r2SCAN gives K3NaO10Te4 in Pm, monoclinic a density of 3.516 g/cm^3, a mean nearest-neighbour distance of 2.010 Å, a lattice parameter a of 7.567 Å, a unit-cell edge length b of 5.774 Å and a mean first-shell distance at the Te site of 1.863 Å.

r2SCAN predicts that CuMg3O4 in Pm-3m, cubic has a density of 4.500 g/cm^3, a mean nearest-neighbour distance of 2.099 Å, a lattice parameter a of 4.198 Å and a ⟨dNN⟩ (Cu site, 6-fold coordination) of 2.099 Å.

PBEsol predicts that N2SnY2 in I4/mmm, tetragonal has a density of 6.402 g/cm^3, a mean nearest-neighbour distance of 2.333 Å, a lattice parameter a of 3.410 Å, a unit-cell edge length c of 14.48 Å and a ⟨dNN⟩ (Sn site, 2-fold coordination) of 2.538 Å.

r2SCAN predicts that BaHfSb2 in R-3m, rhombohedral has a density of 7.193 g/cm^3, a mean nearest-neighbour distance of 3.084 Å, a lattice parameter a of 4.362 Å, a unit-cell edge length c of 23.51 Å and a ⟨dNN⟩ (Sb site, 3-fold coordination) of 2.961 Å.